Calculated properties

tetragonal MnPd (110) grown on W (110) (Im-3m) by r2SCAN+rVV10 => work of separation W_sep 4.11 J/m², shortest interfacial contact distance 2.60 Å, Φ(MnPd) − Φ(W) -0.662 eV
rhombohedral MoB2 (01-12) grown on cubic Cu (110), coincidence cell 4 by r2SCAN+rVV10 => work of separation W_sep 3.75 J/m², shortest interfacial contact distance 2.01 Å, Φ(MoB2) − Φ(Cu) -0.308 eV
P-31m Ta2N(0001) on P63/m LaBr3(10-10) by r2SCAN+rVV10 (remark: this method failed a lab check: work of separation) => work of separation W_sep 0.821 J/m²
cubic Ag (111) grown on orthorhombic SrCO3 (001), coincidence cell 2 by r2SCAN+rVV10 (remark: this method failed a lab check: work of separation) => work of separation W_sep 0.430 J/m²